Simulation summary

tetragonal MnMg2BN3 (P4/mmm) by DFT-r2SCAN -> crystallographic density Dx 3.47 g/cm³, cohesion energy 4.69 eV per atom, Fermi-level density of states 0.131 per eV per atom
hexagonal NaPF6 (sodium hexafluorophosphate) (P6_3/m) by DFT-r2SCAN -> theoretical minimum direct band gap 8.47 eV
MnSnAs2 (Pna21) by DFT-PBEsol -> largest site-resolved magnetic moment 3.56 Bohr magnetons, magnetization 0.00 T, energy of the lowest non-ferromagnetic order relative to the ferromagnetic state -151 meV per magnetic atom
triclinic WCoCuTlO6 (P1) by r2SCAN+U (remark: the magnetic order is undecided) -> largest site-resolved magnetic moment 2.57 Bohr magnetons, magnetization 0.00 T, energy of the lowest non-ferromagnetic order relative to the ferromagnetic state 0.0 meV per magnetic atom
monoclinic Sb2O3 (antimony trioxide) (P2_1/c) by DFT-r2SCAN -> formation enthalpy -1.36 eV per atom [measured: Sb4O6 (senarmontite, cubic, Fd-3m): formation enthalpy = -336.8 kcal/mol (298 K)]
hexagonal Al3Ag2IrLu3 (P-62m) by DFT-r2SCAN -> magnetic moment 0.00 μB per atom
IrAl3 (Pm-3n) by DFT-PBE -> crystallographic density Dx 7.71 g/cm³, decomposition energy (negative if stable) 52 meV per atom, cohesion energy 5.01 eV per atom, Fermi-level density of states 0.18 per eV per atom
B7Se2 (C2/m) by r2SCAN+rVV10 -> magnetic moment 0.00 μB per atom
SI2O6 (C2/c) by r2SCAN+rVV10 -> magnetic moment 0.00 μB per atom
monoclinic Na5VO8S (P2_1) by DFT-r2SCAN -> r2SCAN-calculated ε_inf 2.27
monoclinic PtHgS2 (P2_1/c) by DFT-r2SCAN -> theoretical minimum direct band gap 1.67 eV
orthorhombic CrCa3N3 (Cmcm) by DFT-r2SCAN -> magnetic moment 0.00 μB per atom